Calculated properties

r2SCAN+U run on W2O4(PO4) in P212121 finished: real part of the dielectric function at 633 nm = 2.8, ε″(633 nm) = 2.4
r2SCAN run on Ir6Ga5Al in Immm finished: real part of the dielectric function at 633 nm = 2.8, ε″(633 nm) = 16